{"formula": "clean Mo(110)", "case": "reaction MoF6 → MoF4* + F* + F* at a full inhibitor layer of butylphosphonic acid (bound by BuPO3H2 → PC4H10O3* + ½ H2; 5.9 per nm²), in-plane cell area 1.54 nm²", "xc": "optB88-vdW//r²SCAN+rVV10", "remark": "not checked against measurements; includes a rearrangement of the surface; the inhibitors move aside, over an unknown barrier", "E(adsorbed products) − E(separated reactants) [eV]": 1.79}
{"formula": "clean TiN(100)", "case": "reaction C8H18O3P* + H2 → OctPO3H2 + H* at a full inhibitor layer of octylphosphonic acid (bound by OctPO3H2 → PC8H18O3* + ½ H2; 5.0 per nm²), in-plane cell area 1.78 nm²", "xc": "rev-vdW-DF2//r²SCAN+rVV10", "remark": "r2SCAN+rVV10 missed its lab check on layers' densities and losses", "E(adsorbed products) − E(separated reactants) [eV]": 1.25, "reaction energy to the fully separated products, referenced to the separated reactants [eV]": 4.13, "desorption energy of the gaseous by-product [eV]": 2.88}